Calculated properties

compound & case & functional & remark & result \\
\hline
hydroxylated monoclinic ZrO2(-111), with 4.5 bridging OH per nm² & surface Zr atom (bonded to 6 O, and to O of the adsorbate; 1.2 Å below the adsorbate-free surface's top heavy atom) beside intact adsorbed Hf(MeCp)2Me(OMe), coverage 0.75 per nm² & r2SCAN ΔSCF on r2SCAN+rVV10 geometries & its lab check passed, but had no case like this; its calibration, in a metal, may not carry over; less sure for a transition metal in a compound & core-level Zr 3d5/2 binding energy (from the vacuum level of the adsorbate-free surface, calibrated to one measured line) 186.44 eV \\
bare C54-TiSi2(001) & Zr atom (bonded to 4 N, and to Si of the surface) of intact adsorbed Zr(NMe2)4, coverage 0.64 per nm² & RPBE ΔSCF on r2SCAN+rVV10 geometries & its lab check passed, but had no case like this; the thin slab distorts; the surface is metastable, as it has a lower form; its calibration, in a metal, may not carry over; a bond of the surface opens; less sure for a transition metal in a compound & core-level Zr 3d5/2 binding energy (from the Fermi level, calibrated to one measured line) 180.37 eV \\
am-SiO$_2$ with a surface OH concentration of 4.1 per nm² & Zr atom (in C6H16N2Zr; bonded to 2 N, and to 2 O of the surface) of the adsorbed product of the step O-H* + O-Zr(NEtMe)3* → (O)2Zr(NEtMe)2* + HNEtMe (earlier: Zr(NEtMe)4 binds at O-H and loses NEtMe as HNEtMe), coverage 0.69 per nm² & PBEsol ΔSCF on r2SCAN+rVV10 geometries & its lab check passed, but had no case like this; one small patch, and a learned potential made the glass; the surface is metastable, as it has a lower form; its calibration, in a metal, may not carry over; the product may have lower forms; less sure for a transition metal in a compound & core-level Zr 3d5/2 binding energy (from the vacuum level of the adsorbate-free surface, calibrated to one measured line) 186.35 eV \\
Ge(100)-2×1 surface saturated with H–Ge–Ge–OH dimers, all oriented the same way within a row & Zr atom (in C6H18N3Zr; bonded to 3 N, and to O of the surface) of the adsorbed product of the step O-H* + Zr(NMe2)4 → O-Zr(NMe2)3* + HNMe2, coverage 0.78 per nm² & PBEsol ΔSCF on r2SCAN+rVV10 geometries & its lab check passed, but had no case like this; its calibration, in a metal, may not carry over; the product may have lower forms; less sure for a transition metal in a compound & core-level Zr 3d5/2 binding energy (from the vacuum level of the adsorbate-free surface, calibrated to one measured line) 184.77 eV \\